Calculated properties

aluminum nitride (AlN) in P6₃mc, hexagonal, ordered alloy with yttrium at a site fraction x = 1/6 on the aluminum sublattice, B4 parent lattice, cell formula Al₅YN₆, cell symmetry P31m, total charge 0, shear plane (101̄0), shear direction [1̄21̄0], all other stresses zero by DFT-PBEsol → true shear stress τ at γ = 1.4% 1.20 GPa, true shear stress τ at γ = 3.5% 2.96 GPa, true shear stress τ at γ = 7% 5.75 GPa, true shear stress τ at γ = 10.5% 8.20 GPa, true shear stress τ at γ = 14% 10.2 GPa, true shear stress τ at γ = 17.5% 11.7 GPa
Si in Fd-3m, ordered alloy with Bi on 1 of 16 Si sites, neutral Si15Bi cell of symmetry F-43m, in shear on (111) along [11-2], other stresses relaxed by DFT-r2SCAN → true shear stress τ at γ = 21% 6.05 GPa, true shear stress τ at γ = 24.5% 6.76 GPa, true shear stress τ at γ = 28% 7.13 GPa, true shear stress τ at γ = 31.5% 7.38 GPa, true shear stress τ at γ = 35% 7.50 GPa, true shear stress τ at γ = 38.5% 7.58 GPa